compound; symmetry; case; method; remark; result
elementary step NH3* → NH2* + H* on NH-covered Mo(321) with 14.4 preadsorbed NH per nm²; -; 1.11 nm² cell; optB88-vdW//rev-vdW-DF2; "the same calculation in rev-vdW-DF2 missed its lab check on clean surfaces' barriers; the search may have missed a lower arrangement of the layer"; "activation barrier relative to the adsorbed reactant 0.52 eV; reverse activation barrier from the separately adsorbed products 1.87 eV; transition-state destabilization relative to the clean surface, both energies referenced to the gas (positive = less stable) 0.30 eV"
[Au(CH3N5)2(OH)2]⁺ dissolved in water; -; "square planar, singlet, ligand bound by 2 ring N, protonated at ring N ×2; ligand, in any protonation state: 5-aminotetrazolate"; B3LYP-D4/C-PCM with 12 explicit outer waters; -; "avg. d(Au–N_ring) 2.038 Å; Au–O(H) bond length (avg.) 1.974 Å; number of hydrogen bonds accepted from the solute by outer-shell water molecules 5; number of hydrogen bonds accepted from outer-sphere water molecules 3"
an N vacancy with added 2 H near the interface of Al2O3 on Al0.25Ga0.75N(0001); -; 1.5 Å into the Al0.25Ga0.75N from interface 1, the Ga face, (0001), of Al0.25Ga0.75N against Al2O3; HSE06; one site in one model; net spin moment of the cell at charge -1 0.00 μ_B
diffusion of the pair of substitutional Cu and a vacancy on Ta sites along the (10-13) twin boundary in WC-type TaN; -; -; RPBE; not checked against measurements; "ΔE_m ([1-210]) 2.19 eV; ΔE_m ([30-3-2]) 4.71 eV"
amorphous Ga-Zn-O with Ga:Zn = 1:1; -; "Ga atom (neighbours O at 1.82, 1.83, 1.83 and 1.86 Å; nearest metal Ga at 3.00 Å; 4.67 Å from the defect) at an O vacancy holding one H (charge 0; as H on metal; the missing O was bonded to 3 Ga; nearest metals Ga at 1.9 Å, Ga at 2.0 Å, Ga at 2.4 Å, Zn at 2.9 Å and Zn at 3.4 Å)"; LAK on r2SCAN geometries; "not checked against measurements; a learned potential made the glass; it may ionize in a larger cell; the isotropic part lacks core polarization; this form is never the stable one in HSE06"; "⁶⁹Ga Fermi-contact hyperfine constant 101 MHz; principal value of A(⁶⁹Ga) with the smallest magnitude 98.0 MHz; intermediate-magnitude principal component of the gallium-69 hyperfine interaction 99.0 MHz; ⁶⁹Ga HFC tensor principal value of greatest magnitude 106 MHz"
nickel (Ni); No. 225; free-standing 0.2 nm thick (111) film, 1 atomic layer; RPBE on rescaled PBEsol geometries; not checked against measurements; "excess energy with respect to bulk at 0 K 1.136 eV atom⁻¹; excess energy per unit nominal surface area at 0 K 1.67 J/m²"
aqueous-phase hydrolysis of the Si-O linkage by H3O⁺ in the SiF3-OSiH3 cluster representing SiO2; -; 2 further explicit waters, etchant at 1 mol/L, associative path; r2SCAN-D4/SMD//B3LYP-D4; "this method missed its lab check; the vibrations don't confirm a saddle; probably too high, as the hydronium must stay beside the bond"; relative Gibbs energy of TS1 (Si-O formation, 25 °C, separated reactants taken as zero) 61.5 kJ mol⁻¹
Cu_Si in TiSi(210) (Si/Ti-terminated, site depth 0.7 Å); -; axes b < c < a; BEEF-vdW on rescaled rev-vdW-DF2 geometries; the same calculation in rev-vdW-DF2 missed its lab check on pure metals; "energy to replace one silicon atom with copper using the elemental solids as reservoirs 1.69 eV; segregation energy relative to the equivalent site 5.0 Å below the surface (negative if this site is favored) 0.28 eV"
ZrSiO4; I41/amd; vacancy of O next to interstitial H, charge -2, spin 1/2, about C1 symmetry, nucleus: O with 1 Si at 1.62 Å and 2 Zr at 2.19 to 2.21 Å, 3.71 Å from the atom with the most spin; r2SCAN on HSE06 geometries; in a test radical the isotropic part was over 25% off the all-electron value; "¹⁷O Fermi contact term -8.55 MHz; ¹⁷O anisotropic HFCC A_aniso (A∥ = A_iso + 2A_aniso) -2.38 MHz"
a-SiO2 terminated by OH at an areal density of 4.1 nm⁻²; -; "band of the antisymmetric C-H stretch of CH2 bonded to C and N (the lower in wavenumber of 2 such; one mode per cell) at the reacting site before the step (O)2Hf(NEtMe)2* + H2O → (O)2Hf(NEtMe)(OH)* + HNEtMe (earlier: Hf(NEtMe)4 binds at O-H and loses NEtMe as HNEtMe, then the grafted group loses NEtMe as HNEtMe to another O-H), 1.5 nm² cell"; rev-vdW-DF2; "not checked against measurements; one small patch, and a learned potential made the glass"; infrared band strength per cell for out-of-plane polarisation 0.2 km/mol
VN; P-6m2; Ag on V's site; PBEsol on r2SCAN geometries; not checked against measurements; solution energy of Ag relative to bulk Ag and bulk V 6.82 eV
vapor-phase conversion of W(CO)5 into WH(SiH3)(CO)5 via SiH4 oxidative addition; -; -; ωB97M-V//ωB97X-D3(BJ); "this method missed its lab check on transition metals' reaction enthalpies; the bond is only partly broken in the product"; "reaction Gibbs energy Δ_rG at 300 °C and 1 bar -15.1 kJ mol⁻¹; reaction Gibbs energy Δ_rG at 400 °C and 1 bar -1.7 kJ mol⁻¹"
polar orthorhombic (Pca21) Hf0.5Zr0.5O2 with Sc on 3.12% of the cation sites and P on 3.12% of the cation sites; -; stress-free, one quasi-random Hf15Zr15ScPO64 cell, uniform polarization reversal with the polar and spacer layers swapping roles; r2SCAN+rVV10; -; "volume per cation site at the transition state 35.71 Å³; computed energy gap (at the transition state) 4.73 eV"
bare, unpassivated (10-10) GaN; -; intact adsorbed AlCl3, coverage 1.01 per nm²; r2SCAN on r2SCAN+rVV10 geometries; at best metastable, as a reacted form is lower; ΔVL on adsorption with respect to the adsorbate-free substrate 0.67 eV
amorphous Si2N2O with 1.7 NH2, 3.4 OH and 3.4 NH per nm²; -; Al atom (bonded to 2 C and Cl, and to O of the surface) of intact adsorbed AlMe2Cl, coverage 0.85 per nm²; r2SCAN ΔSCF on r2SCAN+rVV10 geometries; "its lab check passed, but had no case like this; one small patch, and a learned potential made the glass; the surface is metastable, as it has a lower form; its calibration, in a metal, may not carry over"; Al 2p3/2 BE (vs. E_vac of the adsorbate-free surface, one-point calibration to experiment) 78.45 eV
the gas-phase ion-pair formation e⁻ + Pd(allyl)2 → Pd(allyl)⁺ + allyl⁻ + e⁻; -; -; CCSD(T)//ωB97X-D3(BJ); not checked against measurements; thermodynamic threshold (T = 0 K) 9.02 eV
polar orthorhombic (Pca21) ZrO2 with Sn on 6.25% of the cation sites; -; (001) film at +2% biaxial strain, one quasi-random Zr30Sn2O64 cell, uniform polarization reversal with oxygen crossing the cation planes, through Pbcm; PBEsol; not checked against measurements; "energy barrier for polarization reversal 146.7 meV per formula unit; reaction energy of polarization switching, E_final − E_initial, without dopant rearrangement 0.3 meV per formula unit; ferroelectric polarization P_s along c, half of the total reversal 2P_s 73.3 μC/cm²"
a-Al2O3/a-InGaZnO4 interface with a nearby oxygen vacancy; -; 0.4 Å into the amorphous Al2O3 from interface 2; HISS; "one site in one model; one charge is only metastable; the defect moves or rebonds away from this site; includes a wider rearrangement of the stack; an unsure charge correction; a lower structure may be missing; the same calculation in HSE06 missed its lab check"; trap energy E_T − E_V for the +2/0 transition, with respect to the a-InGaZnO4 valence band 4.44 eV
Ir(111), with a quarter layer of O in fcc hollows (2×2); -; "surface Ir atom (bonded to 9 Ir, and to Mo of the adsorbate; 1.3 Å below the adsorbate-free surface's top heavy atom) beside reacted MoCl5 (split into Cl4Mo (on Ir and O) and Cl (on Ir)), coverage 0.98 per nm²"; r2SCAN ΔSCF on r2SCAN+rVV10 geometries; "its lab check passed, but had no case like this; other products may be lower"; "Ir 4f7/2 BE (vs. E_F, one-point calibration to experiment) 60.64 eV; Ir 4f7/2 binding energy shift relative to the substrate peak -0.17 eV; Ir 4f7/2 BE shift from the substrate line (initial-state part only) -0.28 eV; Ir 4f7/2 XPS shift due to final-state effects, measured from the substrate's own peak 0.11 eV"
bare (010) β-Ga2O3; -; "surface Ga atom (bonded to 3 O, and to Cl of the adsorbate; 0.1 Å below the adsorbate-free surface's top heavy atom; one of 2 alike) beside the adsorbed product of the step TiCl4 → TiCl3* + Cl*, coverage 0.73 per nm²"; r2SCAN ΔSCF on r2SCAN+rVV10 geometries; "its lab check passed, but had no case like this; the surface is metastable, as it has a lower form; the product may have lower forms"; "Ga 2p3/2 binding energy shift relative to the substrate peak 0.64 eV; Ga 2p3/2 BE shift from the substrate line (initial-state part only) 0.75 eV; Ga 2p3/2 XPS shift due to final-state effects, measured from the substrate's own peak -0.11 eV"
m-zirconia; -; lanthanum-for-zirconium substitution next to fluorine at an interstitial site, in its lowest form at each charge; r²SCAN; not checked against measurements; "defect relaxation volume in charge state -2 at E_F = E_VBM 18.5 Å³; charge-state -2 relaxation volume, Fermi level pinned to the conduction band edge 18.2 Å³; change in formation energy per unit tensile biaxial strain in the (001) plane for charge state -2 with the Fermi level at the valence band maximum -225 meV/%; strain sensitivity of the charged-state formation energy at the VBM, q = -2, uniaxial tensile stress along [100], signed per unit tensile strain -123 meV/%"
InAl3P4; P-43m; Re on Al's site, an ordered alloy; r2SCAN with HSE06 band edges; "spin-orbit coupling matters here, and is left out; less sure for a partly filled d or f shell; the host's gap may be too narrow"; "(2+/+) charge transition level above the VBM 0.42 eV; (2+/+) charge transition level below the CBM 1.98 eV; (+/0) charge transition level above the VBM 1.01 eV; donor ionization energy (+/0) 1.39 eV; acceptor ionization energy (0/−) 2.10 eV; (0/−) charge transition level below the CBM 0.31 eV"
glassy La2Si2O7; -; reaction Si-O + NH3 → Si-NH2 + H-O of one molecule with one Si-O bond, at one 1.61 Å bond picked as typical, with the attacked Si bonded to 4 O, and the leaving O to 1 Si and 2 La at angles of 95° and 139° to the bond, at the transition state; r2SCAN+rVV10; "a learned potential made the glass; other bonds change too; the attacked bond doesn't fully break"; "Bader charge on Si at the site of attack 3.20 e; AIM charge on the departing oxygen atom -1.47 e; QTAIM charge of the molecule's N atom -1.44 e; Bader effective charge of the H atom that undergoes transfer 0.55 e"
reaction Ti(N(CH3)2)4* → Ti(N(CH3)2)3* + N(CH3)2* on Si-terminated C54-TiSi2(111) precovered with 8.8 Si per nm²; -; 1.82 nm² cell; r2SCAN+rVV10//rev-vdW-DF2; "the same calculation in rev-vdW-DF2 missed its lab check on clean surfaces' barriers; the barrier may be far too high, as the path may not begin at the reactant's lowest pose; the search may have missed a lower arrangement of the layer; the clean surface was searched harder than the layer; it binds differently on the clean surface; the clean surface's cell may differ in width"; transition-state destabilization relative to the clean surface, both energies referenced to the gas (positive = less stable) 0.47 eV
bare, unpassivated (110) GaAs; -; Mg atom (bonded to 7 C, and to As of the surface) of intact adsorbed MgCp2, coverage 0.74 per nm²; r2SCAN+rVV10; partly dissociated, with a bond stretched by over 18%; "minimum bond distance r_min(Mg–C) 2.34 Å; maximum Mg–C bond length 2.47 Å; Mg–As(surf) bond length 2.60 Å; vertical position with respect to the top non-H surface atom prior to adsorption 2.3 Å"
amorphous Al2SiO5; -; reaction Si-O + HCl → Si-Cl + H-O of one molecule with one Si-O bond, at one 1.6 Å bond picked for a low transition state, with the attacked Si bonded to 4 O, and the leaving O to 1 Si and 1 Al at an angle of 115° to the bond; r2SCAN+rVV10; "this method missed its lab check on reaction energies; a learned potential made the glass; other bonds change too; the search is unsure in glasses with a metal; the molecule falls apart with no barrier; the attacked bond doesn't fully break"; product-state energy with the free molecule plus empty glass as the zero of energy (negative = more stable) 0.37 eV
CoCl2* → CoCl* + Cl* on Al/Co-terminated CoAl(110) with 6.6 Cl/nm² preadsorbed; -; 0.91 nm² cell; harmonic transition-state theory on r2SCAN+rVV10//rev-vdW-DF2; "the same calculation in rev-vdW-DF2 missed its lab check on clean surfaces' barriers; the energy of spin polarization is rev-vdW-DF2's; the saddle has no imaginary mode on a rigid slab; the slab's lower magnetic state isn't used; may be off by tenths of an eV, from the treatment of spin"; "log10 k_f(200 °C) in s⁻¹ 5.4; log10 k_f(300 °C) in s⁻¹ 6.7; log10 k_f(400 °C) in s⁻¹ 7.5; log10 of the site-normalized backward rate constant in s⁻¹ at unit coverages, 300 °C 10.1"
amorphous Ga-Zn oxide (Ga:Zn = 1:2); -; "10 non-hydroxyl O atoms (those within 4 Å of the defect) at interstitial H (charge -1; as a hydroxyl; nearest metals Zn at 2.2 Å, Zn at 2.4 Å, Zn at 2.4 Å, Zn at 2.4 Å and Zn at 2.7 Å)"; r²SCAN; "not checked against measurements; a learned potential made the glass; metals trap two of the electrons, and in HSE06 such forms are almost never as stable as charge +1; includes a lasting rearrangement of the glass; without the cell's charged background, about 0.2 eV higher per unit of positive charge"; initial-state ⟨E_B(defect) − E_B(no defect)⟩ for the O 1s level of the same atoms 0.03 eV
bare NiSi(010), in the setting Pnma, whose b is the shortest axis; -; "N atom (bonded to 2 C and Hf, and to Si of the surface; one of 2 alike) of intact adsorbed Hf(NEtMe)4, coverage 0.44 per nm²"; RPBE ΔSCF on r2SCAN+rVV10 geometries; "its lab check passed, but had no case like this; the thin slab distorts; the surface is metastable, as it has a lower form"; N 1s BE (vs. E_F, one-point calibration to experiment) 399.41 eV
the gas-phase protolysis Ru(Me-amd)2(CO)2 + HCl → Ru(Me-amd)Cl(CO)2 + HMe-amd; -; HMe-amd: N,N'-dimethylacetamidine, Me-amd: N,N'-dimethylacetamidinate; PBE0-D3(BJ) on a saddle from the learned potential OrbMol-v2; "not checked against measurements; DFT didn't confirm this saddle"; transition-state energy without ZPE or thermal corrections vs. the free reactants (singlet route, step 1 of 2) -8.1 kJ mol⁻¹
2H-molybdenum disulfide; -; carbon-for-sulfur substitution next to a carbon-for-sulfur substitution, 2H polytype, at the measured lattice, charge 0, D3h symmetry, local vibrational mode: the 2nd highest of 5, shared by the defect's C and C, 2-fold degenerate; r²SCAN; -; "harmonic vibrational wavenumber 702 cm⁻¹; ω_harm (reduced displacement set for functional comparison) 704 cm⁻¹; harmonic wavenumber for ¹²C → ¹³C isotopic substitution at both C sites of the defect 677 cm⁻¹"
the reaction ScI3* + Si* → ScI2* + SiI* on Sc/Si-terminated ScSi(010) (axes c < a < b); -; -; r2SCAN+rVV10//rev-vdW-DF2; this method puts whole depositions too far uphill; Δ_rE for separately adsorbed species 1.52 eV